{"formula": "rhombohedral NbKO3", "case": "[11-20]–[1-100] shear strain: +4.5%", "xc": "r²SCAN+D3(BJ)-ATM", "static k value": 62.8, "observed": "unstrained NbKO3 (Amm2): static permittivity = 1000 (single crystal, component paired with r42)"}
{"formula": "CuLuO2", "sg": "P6_3/mmc", "case": "-1% (10-10) biaxial strain", "xc": "DFT-r2SCAN", "lattice parameter c [Å]": 11.27, "mass density [g cm⁻³]": 7.853, "average nearest-neighbor distance ⟨dNN⟩ [Å]": 1.906, "minimum first-shell distance around Lu [Å]": 2.218, "first-shell Lu bond distance (max.) [Å]": 2.231, "relative change in the (10-10) interplanar spacing [%]": 0.854}
{"formula": "BeO", "sg": "I4/m", "xc": "DFT-HSE06", "calculated min. direct gap [eV]": 8.291, "observed": "BeO (P63mc): band gap = 10.6 eV"}
{"formula": "Li2CsN", "sg": "P1", "xc": "DFT-PBEsol", "calculated min. direct gap [eV]": 0.813}
{"formula": "In6Pt", "sg": "P4/mmm", "xc": "DFT-r2SCAN", "E_form [eV atom⁻¹]": -0.18}
{"formula": "Mg4Te3S", "sg": "P-43m", "xc": "AM05", "remark": "doubtful", "hole conductivity effective mass (directional harmonic mean) [mₑ]": 0.622}
{"formula": "ZnIr2Y2", "sg": "Immm", "xc": "DFT-HSE06", "density of states within about 0.2 eV of the Fermi energy [states/eV per atom]": 0.405}
{"formula": "SnAl2Mn3", "sg": "P-3m1", "xc": "DFT-HSE06", "remark": "doubtful: it relaxed to a cell whose proportions differ from the given one's by over 8%", "V/N [Å3/atom]": 18.0}
{"formula": "ReAlPb", "sg": "P4/nmm", "xc": "DFT-r2SCAN", "V/N [Å3/atom]": 19.4}
{"formula": "TaRb2FrO4", "sg": "I-42m", "xc": "DFT (LDA)", "E_form [eV atom⁻¹]": -2.46}
{"formula": "zinc blende MgSe", "xc": "WC", "V/N [Å3/atom]": 26.9}
{"formula": "Al7Ba2Ge", "sg": "P-4m2", "xc": "PET-OMat-S (machine-learned potential)", "E_form [eV atom⁻¹]": -0.25}
{"formula": "ZnCdMg2Se3S", "sg": "Cm", "xc": "vdW-DF3-opt1", "E_form [eV atom⁻¹]": -1.00}
{"formula": "Nb2CN", "sg": "Imm2", "xc": "DFT-HSE06", "V/N [Å3/atom]": 11.0}
{"formula": "CdCa2I2Br4", "sg": "C2/m", "xc": "SevenNet-l3i5+D3(BJ) (machine-learned potential)", "E_form [eV atom⁻¹]": -1.77}
{"formula": "AlRuW", "sg": "P3_112", "case": "lattice parameters set to WCuAl values", "xc": "DFT-PBEsol", "resistivity ρ at 300 K [uOhm cm]": 109.3}